crystal; symmetry; case; experiment; method; remark; result
LiAl₅S₄Se₄; P-42m; -; -; PET-OMAD-S (machine-learned potential); -; energy of formation -0.98 eV/atom
Zn4S2SeTe; Pm; P substituting for S (site 1 of 2), under -2.4% of biaxial strain in the (001) plane ({10-10} on the underlying hexagonal axes), 1 in 8; -; N12; -; "calculated widest gap near the Fermi level 1.248 eV; calculated gap between filled and empty levels 0.000 eV"
ZrSe2Br2; P-1; sheet, 2 layers; -; HSE06+D3; -; calculated smallest direct gap 2.258 eV
AlSiP; P3m1; In dopant on an Al site (next to 3 P and 1 Si), 1/18 substitution; -; r2SCAN meta-GGA; -; "calculated widest gap near the Fermi level 1.317 eV; calculated gap between filled and empty levels 1.317 eV"
ordered CSi₀.₅Ge₂.₅; Pm; -; -; DFT (PBEsol); -; energy of formation 0.37 eV/atom
WMo₂S₄Te₂; Cm; atomically thin sheet, 1-layer slab; -; r²SCAN+D3(BJ); -; ionization energy 5.45 eV
HfSn₂S₄Se₂; C2/m; atomically thin sheet, 2-layer-thick film; -; BEEF-vdW; -; ionization energy 6.36 eV
SrCa₂Te₃; P-3m1; P dopant on a Te site (next to 6 Ca), dopant: P, 16.7%; -; DFT-LDA; doubtful: the moment doesn't fit the electron count, so bands are partly filled on this k-mesh; "net spin moment of the cell 0.833 μB; largest spin moment on one atom 0.201 μB"
MgLaPdSi₂; I-4m2; (100) face, 6.3 Å thick film; -; HSE06 hybrid DFT; -; density of states within about 0.2 eV of the Fermi level 0.503 states/eV per atom
ScSi; Pnma; -; ScSi (Cmcm): density = 3.363 g/cm³ (X-ray); r2SCAN meta-GGA; -; "lattice constant a 7.398 Å; lattice constant b 3.663 Å; lattice constant c 5.344 Å; density 3.350 g/cm³; mean distance to the nearest neighbour 2.591 Å; shortest distance between two atoms 2.413 Å"
LaRh₆Sn₄; P-6m2; In dopant on a Sn site (6-fold site), dopant: In, 25%; -; DFT (PBEsol); -; density of states within about 0.4 eV of the Fermi level 0.558 states/eV per atom
HfCrP; -; (001)-oriented film, thickness ≈ 8 Å, Nb substituted for the outermost Hf; -; DFT-LDA; -; net moment 0.00 μB/atom
Y4SiGeS2; I-4m2; As substituting for Ge, 1 in 4; -; r2SCAN meta-GGA; -; "lattice constant a 5.709 Å; lattice constant c 11.46 Å; mean distance from the doped site to its 6 nearest neighbours 2.872 Å; change in volume per atom -0.210 %"
B₃AlNAs₃; Amm2; -; -; DFT (PBEsol); -; energy of formation -0.17 eV/atom
ordered Hf₄.₅Ti₀.₅In; P4/mmm; neutral H interstitial, 24-atom simulation cell, with respect to the elemental phases; -; mBEEF; doubtful: it includes the strain energy of another functional's geometry; defect formation energy -0.56 eV
PtAu; P6₃/mmc; (10-10) face, 14.5 Å thick film; -; r2SCAN meta-GGA; -; surface energy 1.09 J/m2
YMoO₃; Pnma; (100) face, 8.8 Å thick film; -; PBEsol+DMFT; not the ground state; "largest lasting moment of a d shell in the paramagnet 2.648 μB; largest instantaneous moment of a d shell 2.849 μB"
MgZr₂N₃; Pnma; Cd dopant on a Mg site, 1/8 substitution; -; DFT-LDA; doubtful: it includes the strain energy of another functional's geometry; substitution energy 3.28 eV
Mg₃Y₃PtCuZn; P3; neutral Mg vacancy defect, 27-atom simulation cell; -; DFT (PBEsol); -; density of states within about 0.4 eV of the Fermi level 0.795 states/eV per atom
ordered Ta₀.₆₂₅Nb₀.₃₇₅C; R-3m; Hf dopant on a Nb site (site 2 of 2), dopant: Hf, 11.1%; -; BEEF-vdW; -; density of states within about 0.4 eV of the Fermi level 0.330 states/eV per atom
Sc₄Pt₂CuZn; R-3m; (11-20) face, 11.5 Å thick film; -; DFT (PBEsol); -; density of states within about 0.2 eV of the Fermi level 0.738 states/eV per atom
MnCo3; I4/mmm; -; -; PBEsol+DMFT; -; "largest lasting moment of a d shell in the paramagnet 1.729 μB; largest instantaneous moment of a d shell 2.597 μB; mass enhancement of the quasiparticles 2.504"
Ba₇YAu₂Ga₂; I4/mmm; near pair; -; HSE06 hybrid DFT; doubtful: it includes the strain energy of another functional's geometry; interaction energy of the pair (negative for attraction) 0.054 eV
Mg₃In₂O₆; R3m; Pb dopant on an In site (5-fold site), 1/6 substitution; -; r2SCAN meta-GGA; -; change in volume per atom 1.565 %